| crystal | symmetry | case | theory | result | experiment |
|---|---|---|---|---|---|
| ScIn3S6 | R3 | - | r²SCAN+rVV10 | κL along a at 300 K (BTE, r2SCAN) 2.83 W/mK; κ_lat,b (300 K, BTE, r2SCAN) 2.83 W/mK; κph ∥ c (300 K, BTE, r2SCAN) 3.36 W/mK; MFP below which phonons contribute 50% of κ_lat at 300 K (r²SCAN, BTE) 62.2 nm; isotropic average of the lattice thermal conductivity tensor at 300 K without isotopic disorder (phonon Boltzmann equation, r2SCAN meta-GGA) 3.01 W/mK; relative weight of four-phonon processes in the scattering of heat-conducting phonons at 300 K (r2SCAN Boltzmann transport) 6.9 % | - |
| MnVO4 | Cmcm | - | HSE06 | net magnetic moment μ 0.0 Bohr magnetons per atom | - |
| Sc2ZrCo | Cmcm | - | r2SCAN | shear modulus 30 GPa; Young modulus 81 GPa | - |
| Mg5SeS4 | R-3m | - | r²SCAN+rVV10 | calculated band gap Eg 2.7 eV | - |
| silver aluminum telluride (AgAlTe2) | I-42d | - | r²SCAN+rVV10 | calculated Kane energy at the minimum direct band gap 3.54 eV | - |
| Sr2O(CN2) | R-3m | - | rev-vdW-DF2 | net magnetic moment μ 0.0 Bohr magnetons per atom | - |
| CuZn2GaTe4 | I-42m | - | HSEsol | formation energy -0.5 eV/atom | - |
| SrBiFeTiO6 | R3 | (01-12) slab | r2SCAN | γ_surf 1.0 J m-2 | - |
| Y6TeO12 | R-3 | - | r2SCAN | κL along a at 300 K (BTE, r2SCAN) 5.83 W/mK; κ_lat,b (300 K, BTE, r2SCAN) 5.83 W/mK; κph ∥ c (300 K, BTE, r2SCAN) 7.58 W/mK; MFP below which phonons contribute 50% of κ_lat at 300 K (r²SCAN, BTE) 48.7 nm; isotropic average of the lattice thermal conductivity tensor at 300 K without isotopic disorder (phonon Boltzmann equation, r2SCAN meta-GGA) 6.42 W/mK; relative weight of four-phonon processes in the scattering of heat-conducting phonons at 300 K (r2SCAN Boltzmann transport) 6.2 % | - |
| CuSe2 | Pa-3 | - | linear response in r²SCAN | electron-phonon coupling strength 0.61 | - |
| CdAl4As4S | R3m | - | r²SCAN, quasi-harmonic to first order | average linear CTE at 300 K (r2SCAN) 4.6 10⁻⁶/K; mean linear CTE (300–1000 K, r2SCAN) 5.3 10⁻⁶/K; thermodynamic Gruneisen parameter γth at T = 300 K from the r2SCAN meta-GGA 0.62; thermal pressure coefficient αK_T at 300 K calculated with r²SCAN 0.98 MPa/K | - |
| BaCd4Ge2 | Cmmm | - | PBEsol | logarithmically averaged phonon energy ħω_log 10.2 meV; London penetration depth λL in the clean limit 48 nm; intrinsic coherence length ξ0 4493 nm; product λ⟨ω²⟩ of EPC constant and mean square phonon frequency 63 meV² | - |
| alpha-boron oxide | - | temperature: 300 | HSE06 | phonon thermal conductivity along c at 300 K from Boltzmann transport calculations with the HSE06 hybrid functional 3.55 W/mK | B2O3 (amorphous): thermal conductivity = 0.58 W/(m K) (300 K) |
| Cd5SeS4 | R3m | - | Boltzmann equation in r²SCAN | ratio of κL in the most conductive direction to that in the least conductive at 300 K (Boltzmann transport, r²SCAN) 1.16; κ_lat along the lowest-conductivity axis (T = 300 K, BTE, r²SCAN) 7.33 W/mK; mean relative phonon linewidth at 300 K (r2SCAN) 1.3 %; BTE-calculated mean phonon thermal conductivity κph at 300 K using the r²SCAN functional 8.10 W/mK | - |
| La3AlO6 | Cmc2_1 | - | r2SCAN | r2SCAN Boltzmann-transport lattice thermal conductivity κl along the best-conducting direction at 300 K 4.16 W/mK | - |
| L12 MgAg3 | Pm-3m | - | r2SCAN | unscreened plasma frequency ωp from the r²SCAN functional 8.97 eV; line resistivity at 8 nm linewidth and 300 K (square cross-section, r2SCAN) 12.6 uOhm cm; r2SCAN electron-phonon resistivity at 77 K in the Ziman approximation 0.58 uOhm cm; electron transport lifetime τtr at 300 K (Drude model, r2SCAN) 20.2 fs; temperature coefficient of resistivity (TCR) due to electron-phonon scattering at 300 K, calculated with r2SCAN 0.351 % per K; resistivity ratio of the least conductive to the most conductive direction at the r2SCAN level 1.00 | - |